{"formula": "U2CrS6", "sg": "P21/c", "xc": "HSE06", "theoretical VBM–CBM gap [eV]": 0.00}